Within r2SCAN meta-GGA, MgAgAs-type ErAuSn is found to have an E$_{f}$ of -1.0 eV/atom.
LaBiO2Te (I41/amd) was studied in r²SCAN+rVV10 (remark: without LO-TO splitting), where its ω$_{max}$(Γ) equals 503 cm⁻¹.
Within rev-vdW-DF2, tetragonal NaMgSb (No. 129) is found to have a crystallographic density D$_{x}$ of 3.43 g/cm³ and an E$_{compound}$ − E$_{competing}$ phases of -110 meV atom⁻¹.
tetragonal Mg$_{2}$Zn$_{3}$SeS$_{4}$ (No. 119) was studied in strained cells' stresses (r²SCAN), where its input longitudinal modulus for the AMSET calculation equals 103 GPa.
Within r2SCAN meta-GGA, orthorhombic LiRhGeO$_{4}$ (No. 74) is found to have an E$_{f}$ of -1.7 eV/atom.
tetragonal Hf$_{4}$N$_{5}$ (No. 87) (temperature: 1600) was studied in PET-MAD, by classical dynamics at 300 K, where its linear CTE at 300 K (MD, universal potential) equals 8.7 ppm/°C.
As measured, RhAs3 (Im-3) has a density of 7.21 g/cm³ (skutterudite, 298 K, X-ray density). skutterudite RhAs$_{3}$ was studied in r2SCAN meta-GGA, where its crystallographic density D$_{x}$ equals 7.09 g/cm³, its E$_{compound}$ − E$_{competing}$ phases equals -68 meV atom⁻¹, its cohesion energy equals 4.01 eV/atom and its electronic density of states at the Fermi level N(E$_{F}$) equals 0.01 per eV per atom.
TiMoRe2 (Fm-3m) was studied in r2SCAN meta-GGA, where its crystallographic density D$_{x}$ equals 14.23 g/cm³, its E$_{compound}$ − E$_{competing}$ phases equals -30 meV atom⁻¹, its cohesion energy equals 6.69 eV/atom and its electronic density of states at the Fermi level N(E$_{F}$) equals 0.32 per eV per atom.